wurtzite LiBr in P63mc, neutral Li vacancy, 36-atom cell / r²SCAN (remark: doubtful) / net spin moment of the cell: 0.999 μB
NiSi$_3$P$_4$ in #121, neutral antisite Ni on the P sublattice (Ni$_{P}$), 32-atom simulation cell / WC (remark: doubtful) / net spin moment of the cell: 0.436 μB / largest spin moment on one atom: 0.161 μB
spinel zinc indate, neutral In-site vacancy (V$_{In}$), 28-atom simulation cell / PBE+D3 / net spin moment of the cell: 3 μB / largest spin moment on one atom: 0.267 μB
NaAg2Br2I in P3m1, neutral I vacancy, 24-atom cell / HSE06 (remark: doubtful) / net spin moment of the cell: 0.500 μB / largest spin moment on one atom: 0.052 μB
CdO in Fm-3m, P substituting for O, 1 in 16 / PBE (remark: doubtful: the moment doesn't fit the electron count, so bands are partly filled on this k-mesh) / net spin moment of the cell: 0.852 μB / largest spin moment on one atom: 0.139 μB
YIn$_2$Ga$_9$N$_{12}$ in #1, neutral Ga-site vacancy (V$_{Ga}$) (site 4 of 9), 24-atom simulation cell / PBE / net spin moment of the cell: 3 μB / largest spin moment on one atom: 0.528 μB
rock-salt BaS in Fm-3m, La substituting for Ba, 25% La / r²SCAN+rVV10 (remark: doubtful) / net spin moment of the cell: 0.248 μB / largest spin moment on one atom: 0.075 μB
alpha-quartz germania, H substitutional on O (H$_{O}$), 1 out of 18 / PBE+D3 / net spin moment of the cell: 1 μB / largest spin moment on one atom: 0.307 μB